Q: What does r²SCAN give for Ag8SF6 (space group R-3, rhombohedral) ((10-10) plane strained biaxially by +1.5%)?
A: The unit-cell parameter c is 10.04 Å, the volumetric mass density is 6.989 g/cm3, the mean nearest-neighbor separation is 2.209 Å, the distance from silver to the closest atom in its first coordination shell is 2.175 Å, the maximum first-shell bond length around silver is 2.299 Å and the ε⊥ (normal to the (10-10) plane) is -2.523 %.

Q: What does GGA-PBEsol give for NiV3Nb2 (space group R-3m, rhombohedral)?
A: The density of states N(E) averaged over approximately EF ± 0.2 eV is 1.191 states/eV per atom, the G_VRH is 77.16 GPa, the Young's modulus E in the Hill approximation is 205.8 GPa, the elastic stiffness c11 is 299.8 GPa, the elastic stiffness c12 is 154.8 GPa and the elastic stiffness c13 is 146.3 GPa.

Q: What does HSE give for ScRhAu2 (space group P4/mmm) (+3% uniaxial strain along [110], other dimensions held)?
A: The density of states N(E) averaged over approximately EF ± 0.2 eV is 0.112 states/eV per atom, the strain energy Es is 8.700 meV atom⁻¹ and the uniaxial tensile stress (negative in compression) is 5.229 GPa.

Task: estimate the r2SCAN+D3(BJ) result for In2Mg2Se3Te2 (space group P-3m1, trigonal).
Answer: wavenumber of the lowest-lying optical phonon at the Brillouin zone centre (negative if imaginary) 22.26 cm-1

Q: What does PET-OMat-S (machine-learned potential) give for MnFe2Si (space group Fm-3m) (+1.6% biaxial strain in the (110) plane)?
A: The strain energy Es is 8.187 meV atom⁻¹ and the average of the two in-plane principal stresses (tension taken as positive) is 7.321 GPa.

Q: What does GGA-PBEsol give for HfCoZn (space group Cmcm) (-0.75% uniaxial strain along [100])?
A: The wavenumber of the lowest-lying optical phonon at the Brillouin zone centre (negative if imaginary) is 122.3 cm-1.

Q: What does MACE-MPA-0 (machine-learned potential) give for Rh6TaW (space group P-6m2, hexagonal)?
A: The G_VRH is 136.8 GPa, the Young's modulus E in the Hill approximation is 357.6 GPa, the elastic stiffness c11 is 535.9 GPa, the elastic stiffness c12 is 204.7 GPa, the elastic stiffness c13 is 200.8 GPa and the elastic stiffness c33 is 500.8 GPa.

Q: What does PET-OMAD-S (machine-learned potential) give for LuTi2Al3Ga (space group Fmm2)?
A: The G_VRH is 53.17 GPa, the Young's modulus E in the Hill approximation is 133.4 GPa, the maximum zone-centre vibrational frequency of the computational cell is 364.5 cm-1, the alloy formation enthalpy from the I4/mmm parent compounds LuTi2Ga4 and LuTi2Al4 is -4.864 meV atom⁻¹, the polycrystalline Poisson's ratio ν (Hill average) is 0.254 and the longitudinal sound speed in the polycrystalline material is 5.282 km/s.

Q: What does r²SCAN give for Pt3YB (space group P4mm, tetragonal)?
A: The bulk resistivity at room temperature is 9 micro-ohm cm.

Q: What does LDA give for Zr2Ge (space group P4/nmm, tetragonal)?
A: The elastic stiffness c33 is 292.7 GPa, the elastic stiffness c44 is 72.02 GPa and the polycrystalline Poisson's ratio ν (Hill average) is 0.288.

Q: What does r²SCAN give for AlGaNi (space group F-43m, cubic) (same cell size and shape as CuGaAl)?
A: The density of states N(E) averaged over approximately EF ± 0.2 eV is 0.422 states/eV per atom, the average Fermi velocity is 9.387 10⁵ m/s, the maximum spin magnetic moment on a single atom is 0.000 μ_B, the direction-averaged ωp is 8.074 eV and the direction-averaged ρλ is 7.405 10⁻¹⁶ Ω m².

Q: What does HSE give for Pb4Ge2S3Se3 (space group C2/m, monoclinic)?
A: The calculated bandgap energy is 0.7 eV.

Q: What does SevenNet-l3i5 (machine-learned potential) give for In4AlP4As (space group Imm2)?
A: The formation enthalpy is -0.3 eV/atom.

Q: What does HSE give for V2Ta3 (space group I4/mmm, tetragonal)?
A: The density of states N(E) averaged over approximately EF ± 0.2 eV is 1.258 states/eV per atom.

Task: estimate the r²SCAN result for Mo2Zr2C3 (space group R-3m, rhombohedral).
Answer: phonon resistivity ρph perpendicular to c at room temperature 42.71 micro-ohm cm, ρph(300 K) along c 81.76 micro-ohm cm, total EPC strength λ 0.713 and mean free path of electrons at room temperature 3.711 nm

Q: What does GGA-PBEsol give for AlGa3O4F4 (space group P-6m2)?
A: The harmonic average of the effective mass of holes over crystal directions is 2.308 m_0, the G_VRH is 65.62 GPa, the Young's modulus E in the Hill approximation is 173.3 GPa, the elastic stiffness c11 is 265.3 GPa, the elastic stiffness c12 is 173.2 GPa and the elastic stiffness c13 is 41.08 GPa.